Computed values

With rev-vdW-DF2, we obtain for one bromine atom incorporated substitutionally on the silicon sublattice of tetragonal MoSi₂ at 4.5 Å below the Mo/Si-terminated (110) surface (remark: this method missed its lab check on pure metals) a reaction energy for substituting Br for Si, consuming HBr(g) and yielding ½ H₂(g) and Si(s) of 3.83 eV. With scalar-relativistic r²SCAN, we obtain for a pair of neutral Fe and Re atoms in vacuum (interaction energy as a fraction of the bare internuclear repulsion, lowest state identified) (remark: not checked against measurements; lacks spin-orbit coupling, which matters here) a ratio of the interatomic potential to the unscreened nuclear Coulomb repulsion at 1 Å of 0.00457, a ratio of the interatomic potential to the unscreened nuclear Coulomb repulsion at 1.1 Å of 0.00291, a ratio of the interatomic potential to the unscreened nuclear Coulomb repulsion at 1.2 Å of 0.00180, a ratio of the interatomic potential to the unscreened nuclear Coulomb repulsion at 1.3 Å of 0.00107, a ratio of the interatomic potential to the unscreened nuclear Coulomb repulsion at 1.4 Å of 0.000594 and a ratio of the interatomic potential to the unscreened nuclear Coulomb repulsion at 1.5 Å of 0.000299.